DFT results

Compound; Space group; Case; Functional; Remark; Result
LaOs3IrSb12; R-3; -; r2SCAN; -; ΔE_f -0.35 eV per atom
TmTe; Fm-3m; -; r²SCAN+rVV10; -; "ρ 9.01 g cm⁻³; ΔE vs. competing phases 42 meV/atom; density of states at the Fermi energy 0.52 per eV per atom"
CeMo2O8; P-3m1; -; r²SCAN+rVV10; -; ΔE_f -2.50 eV per atom
CuSbTeSe; Pnma; -; HSE06+D3; -; "theoretical minimum vertical gap between the valence and conduction bands 1.09 eV; ρ 6.62 g cm⁻³; ΔE vs. competing phases 32 meV/atom"
Ga2GeTe; I-42d; -; r²SCAN+rVV10; -; average volume per atom 26.1 Å3/atom
KBa2CrNbReO9; P6_3/mmc; -; r2SCAN; the magnetic order is undecided; "maximum local magnetic moment 2.32 μB; μ_0M 0.00 T; absolute value of the spin polarization at E_F 0.00 %; min(E_non-FM) − E_FM 0.0 meV per magnetic atom"
Hg2ZnS3; Imm2; bands: hse06, direction: fastest, kelvin: 300, field: 100, length: 50; ensemble Monte Carlo (on r²SCAN's valleys corrected by HSE06); -; "electron v_d,max 2.12 10⁷ cm/s; field required for 90% of maximum electron velocity 24 kV/cm; average electron transit velocity for the first 50 nm traveled in a 100 kV/cm field 3.60 10⁷ cm/s; μ_e along the field (Monte Carlo) 960 cm² V⁻¹ s⁻¹"
Fe3Al7N10; R3m; -; r2SCAN; the magnetic order is undecided; magnetic moment per atom 0.00 Bohr magnetons per atom
(2 1 1)-oriented HfZr2TiO8 surface; P-1; -; r2SCAN; -; surface energy per unit area 1.10 J/m²
LiGa6Si; Imm2; -; r²SCAN+rVV10; -; "modulus of rigidity (G) 37 GPa; modulus of elasticity in tension 91 GPa"
CdZnTe2; R3m; -; HSE06; -; ΔE_f -0.59 eV per atom
PbSn3O8; P2; wavelength: 355, thickness: 2000, diameter: 50, bias: 3, gap: HSE06, bands: semilocal, hole mobility: 12.7; a device simulation on DFT inputs; with an input set by hand; photodiode hole mobility μ_h 12.7 cm² V⁻¹ s⁻¹